According to r2SCAN meta-GGA, NbVPd6 [P4/mmm, tetragonal] has an average net Bader charge per Nb atom of 1.52 e, an average net Bader charge per V atom of 1.20 e and an average net Bader charge per Pd atom of -0.45 e. According to r2SCAN meta-GGA, MnFe3Rh4 [P4/mmm] has an average net Bader charge per Mn atom of 0.80 e, an average net Bader charge per Fe atom of 0.69 e and an average net Bader charge per Rh atom of -0.72 e. At the r2SCAN meta-GGA level, Hf6Co5 [Immm, orthorhombic] shows an average net Bader charge per Hf atom of 1.29 e and an average net Bader charge per Co atom of -1.55 e. At the r2SCAN+rVV10 level, La8GeAs3Te4 [R-3m, rhombohedral] shows an average net Bader charge per La atom of 1.59 e, an average net Bader charge per Ge atom of -1.92 e, an average net Bader charge per As atom of -1.79 e and an average net Bader charge per Te atom of -1.35 e. At the r2SCAN+rVV10 level, Rb3PaGe2Se6 [C2/m] shows an average net Bader charge per Rb atom of 0.78 e, an average net Bader charge per Pa atom of 2.15 e, an average net Bader charge per Ge atom of 0.79 e and an average net Bader charge per Se atom of -1.01 e. At the r2SCAN meta-GGA level, MgNiIn4 [I4/mcm, tetragonal] shows an average net Bader charge per Mg atom of 1.53 e, an average net Bader charge per Ni atom of -0.87 e and an average net Bader charge per In atom of -0.17 e. According to r2SCAN+U, Ba2ZnFe2F14 [Pc] has an average net Bader charge per Ba atom of 1.78 e, an average net Bader charge per Zn atom of 1.57 e, an average net Bader charge per Fe atom of 2.17 e and an average net Bader charge per F atom of -0.68 e. According to r2SCAN+rVV10, K4Na2BiSb [P-6m2] has an average net Bader charge per K atom of 0.71 e, an average net Bader charge per Na atom of 0.75 e, an average net Bader charge per Bi atom of -2.14 e and an average net Bader charge per Sb atom of -2.18 e. According to r2SCAN meta-GGA, Pu3PbH [Pm-3m, cubic] has an average net Bader charge per Pu atom of 0.73 e, an average net Bader charge per Pb atom of -1.51 e and an average net Bader charge per H atom of -0.68 e. At the r2SCAN+rVV10 level, C7H6BNO2 [P21/c] shows an average net Bader charge per C atom of 0.04 e, an average net Bader charge per H atom of 0.27 e, an average net Bader charge per B atom of 2.31 e, an average net Bader charge per O atom of -1.45 e and an average net Bader charge per N atom of -1.34 e. At the r2SCAN meta-GGA level, Ni3Pd3Se8 [R-3m] shows an average net Bader charge per Ni atom of 0.46 e, an average net Bader charge per Pd atom of 0.30 e and an average net Bader charge per Se atom of -0.29 e. At the r2SCAN meta-GGA level, Ag6CrF12 [R-3, rhombohedral] shows an average net Bader charge per Ag atom of 1.04 e, an average net Bader charge per Cr atom of 2.13 e and an average net Bader charge per F atom of -0.70 e.